YIrNiP2 (I-4m2); DFT-PBEsol; room-temperature resistivity 56.0 μΩ-cm
Hf4GaC2Se (P-6m2); DFT-PBEsol; room-temperature resistivity 17.9 μΩ-cm